Relaxed structures from a DFT study of AuAl2 (Fm-3m); fluorite-type structure, in shear on (001) along [110]

They can include metastable forms, forms that only their symmetry keeps from distorting, and reference structures, such as a clean host or a free molecule. Many lattices were held, and may come from another functional.

The crystal (AuAl2), relaxed in r2SCAN with its shear strain held at 1.4% and its other strains free:
{"group": "C2/m", "cell": {"a": 7.306, "b": 4.246, "c": 4.247, "beta": 124.74}, "sites": [["Al", "4i", 0.25, 0, 0.7467], ["Au", "2a", 0, 0, 0]]}

The crystal (AuAl2), relaxed in r2SCAN with its shear strain held at 3.5% and its other strains free:
{"group": "C2/m", "cell": {"a": 7.232, "b": 4.246, "c": 4.253, "beta": 123.99}, "sites": [["Al", "4i", 0.2499, 0, 0.7418], ["Au", "2a", 0, 0, 0]]}

The crystal (AuAl2), relaxed in r2SCAN with its shear strain held at 7% and its other strains free:
{"group": "C2/m", "cell": {"a": 7.103, "b": 4.249, "c": 4.266, "beta": 122.78}, "sites": [["Al", "4i", 0.2499, 0, 0.7344], ["Au", "2a", 0, 0, 0]]}

The crystal (AuAl2), relaxed in r2SCAN with its shear strain held at 10.5% and its other strains free:
{"group": "C2/m", "cell": {"a": 6.975, "b": 4.256, "c": 4.277, "beta": 121.52}, "sites": [["Al", "4i", 0.249, 0.5, 0.2718], ["Au", "2a", 0, 0, 0]]}

The crystal (AuAl2), relaxed in r2SCAN with its shear strain held at 14% and its other strains free:
{"group": "C2/m", "cell": {"a": 6.848, "b": 4.261, "c": 4.295, "beta": 120.29}, "sites": [["Al", "4i", 0.2478, 0.5, 0.2778], ["Au", "2a", 0, 0, 0]]}

The crystal (AuAl2), relaxed in r2SCAN with its shear strain held at 17.5% and its other strains free:
{"group": "C2/m", "cell": {"a": 6.722, "b": 4.27, "c": 4.316, "beta": 119.06}, "sites": [["Al", "4i", 0.2461, 0.5, 0.2829], ["Au", "2a", 0, 0, 0]]}

The crystal (AuAl2), relaxed in r2SCAN with its shear strain held at 21% and its other strains free:
{"group": "C2/m", "cell": {"a": 6.603, "b": 4.274, "c": 4.338, "beta": 117.77}, "sites": [["Al", "4i", 0.2445, 0.5, 0.2882], ["Au", "2a", 0, 0, 0]]}

The crystal (AuAl2), relaxed in r2SCAN with its shear strain held at 22.75% and its other strains free:
{"group": "C2/m", "cell": {"a": 6.552, "b": 4.274, "c": 4.352, "beta": 117.11}, "sites": [["Al", "4i", 0.2437, 0.5, 0.2905], ["Au", "2a", 0, 0, 0]]}

The crystal (AuAl2), relaxed in r2SCAN with its shear strain held at 28% and its other strains free:
{"group": "C2/m", "cell": {"a": 6.411, "b": 4.273, "c": 4.407, "beta": 115.16}, "sites": [["Al", "4i", 0.2408, 0.5, 0.2976], ["Au", "2a", 0, 0, 0]]}

The crystal (AuAl2), relaxed in r2SCAN with its shear strain held at 26.25% and its other strains free:
{"group": "C2/m", "cell": {"a": 6.453, "b": 4.273, "c": 4.391, "beta": 115.86}, "sites": [["Al", "4i", 0.2421, 0.5, 0.2955], ["Au", "2a", 0, 0, 0]]}

The crystal (AuAl2), relaxed in r2SCAN with its shear strain held at 24.5% and its other strains free:
{"group": "C2/m", "cell": {"a": 6.508, "b": 4.271, "c": 4.369, "beta": 116.44}, "sites": [["Al", "4i", 0.2429, 0.5, 0.2924], ["Au", "2a", 0, 0, 0]]}

The crystal (AuAl2), relaxed in PBEsol with its shear strain held at 1.4% and its other strains free:
{"group": "C2/m", "cell": {"a": 7.304, "b": 4.244, "c": 4.245, "beta": 124.73}, "sites": [["Al", "4i", 0.25, 0, 0.7468], ["Au", "2a", 0, 0, 0]]}

The crystal (AuAl2), relaxed in PBEsol with its shear strain held at 3.5% and its other strains free:
{"group": "C2/m", "cell": {"a": 7.229, "b": 4.245, "c": 4.251, "beta": 123.99}, "sites": [["Al", "4i", 0.25, 0, 0.742], ["Au", "2a", 0, 0, 0]]}

The crystal (AuAl2), relaxed in PBEsol with its shear strain held at 7% and its other strains free:
{"group": "C2/m", "cell": {"a": 7.1, "b": 4.248, "c": 4.264, "beta": 122.78}, "sites": [["Al", "4i", 0.2499, 0.5, 0.2656], ["Au", "2a", 0, 0, 0]]}

The crystal (AuAl2), relaxed in PBEsol with its shear strain held at 10.5% and its other strains free:
{"group": "C2/m", "cell": {"a": 6.97, "b": 4.254, "c": 4.278, "beta": 121.56}, "sites": [["Al", "4i", 0.2491, 0.5, 0.272], ["Au", "2a", 0, 0, 0]]}

The crystal (AuAl2), relaxed in PBEsol with its shear strain held at 14% and its other strains free:
{"group": "C2/m", "cell": {"a": 6.842, "b": 4.26, "c": 4.296, "beta": 120.33}, "sites": [["Al", "4i", 0.2477, 0.5, 0.2782], ["Au", "2a", 0, 0, 0]]}

The crystal (AuAl2), relaxed in PBEsol with its shear strain held at 17.5% and its other strains free:
{"group": "C2/m", "cell": {"a": 6.707, "b": 4.273, "c": 4.318, "beta": 119.16}, "sites": [["Al", "4i", 0.2458, 0.5, 0.2835], ["Au", "2a", 0, 0, 0]]}

The crystal (AuAl2), relaxed in PBEsol with its shear strain held at 21% and its other strains free:
{"group": "C2/m", "cell": {"a": 6.583, "b": 4.279, "c": 4.342, "beta": 117.91}, "sites": [["Al", "4i", 0.2438, 0.5, 0.289], ["Au", "2a", 0, 0, 0]]}

The crystal (AuAl2), relaxed in PBEsol with its shear strain held at 24.5% and its other strains free:
{"group": "C2/m", "cell": {"a": 6.473, "b": 4.284, "c": 4.379, "beta": 116.69}, "sites": [["Al", "4i", 0.2421, 0.5, 0.2945], ["Au", "2a", 0, 0, 0]]}

The crystal (AuAl2), relaxed in PBEsol with its shear strain held at 28% and its other strains free:
{"group": "C2/m", "cell": {"a": 6.361, "b": 4.292, "c": 4.413, "beta": 115.44}, "sites": [["Al", "4i", 0.2389, 0.5, 0.299], ["Au", "2a", 0, 0, 0]]}

The crystal (AuAl2), relaxed in PBEsol with its shear strain held at 22.61% and its other strains free:
{"group": "C2/m", "cell": {"a": 6.535, "b": 4.28, "c": 4.357, "beta": 117.32}, "sites": [["Al", "4i", 0.2432, 0.5, 0.2913], ["Au", "2a", 0, 0, 0]]}

The crystal (AuAl2), relaxed in RPBE with its shear strain held at 1.4% and its other strains free:
{"group": "C2/m", "cell": {"a": 7.419, "b": 4.311, "c": 4.312, "beta": 124.73}, "sites": [["Al", "4i", 0.25, 0, 0.7468], ["Au", "2a", 0, 0, 0]]}

The crystal (AuAl2), relaxed in RPBE with its shear strain held at 3.5% and its other strains free:
{"group": "C2/m", "cell": {"a": 7.342, "b": 4.311, "c": 4.317, "beta": 123.98}, "sites": [["Al", "4i", 0.2499, 0, 0.7419], ["Au", "2a", 0, 0, 0]]}

The crystal (AuAl2), relaxed in RPBE with its shear strain held at 7% and its other strains free:
{"group": "C2/m", "cell": {"a": 7.212, "b": 4.313, "c": 4.331, "beta": 122.77}, "sites": [["Al", "4i", 0.25, 0.5, 0.2658], ["Au", "2a", 0, 0, 0]]}

The crystal (AuAl2), relaxed in RPBE with its shear strain held at 10.5% and its other strains free:
{"group": "C2/m", "cell": {"a": 7.084, "b": 4.317, "c": 4.348, "beta": 121.56}, "sites": [["Al", "4i", 0.2495, 0.5, 0.2726], ["Au", "2a", 0, 0, 0]]}

The crystal (AuAl2), relaxed in RPBE with its shear strain held at 14% and its other strains free:
{"group": "C2/m", "cell": {"a": 6.958, "b": 4.323, "c": 4.365, "beta": 120.31}, "sites": [["Al", "4i", 0.2483, 0.5, 0.2787], ["Au", "2a", 0, 0, 0]]}

The crystal (AuAl2), relaxed in RPBE with its shear strain held at 17.5% and its other strains free:
{"group": "C2/m", "cell": {"a": 6.83, "b": 4.331, "c": 4.388, "beta": 119.09}, "sites": [["Al", "4i", 0.2466, 0.5, 0.2839], ["Au", "2a", 0, 0, 0]]}

The crystal (AuAl2), relaxed in RPBE with its shear strain held at 24.5% and its other strains free:
{"group": "C2/m", "cell": {"a": 6.622, "b": 4.334, "c": 4.454, "beta": 116.56}, "sites": [["Al", "4i", 0.2438, 0.5, 0.2951], ["Au", "2a", 0, 0, 0]]}

The crystal (AuAl2), relaxed in RPBE with its shear strain held at 21% and its other strains free:
{"group": "C2/m", "cell": {"a": 6.722, "b": 4.333, "c": 4.414, "beta": 117.78}, "sites": [["Al", "4i", 0.2453, 0.5, 0.2896], ["Au", "2a", 0, 0, 0]]}
